1. wadsleyite (Mg2SiO4), Ga_Si defect, 1 in 4: WC (remark: doubtful: it includes the strain energy of another functional's geometry) substitutional energy 4.95 eV
2. hexagonal MnFe (P-6m2, no. 187), (11-20) facet, 4.9 Å film: N12 (remark: doubtful) total magnetic moment per atom 0.97 μ_B/atom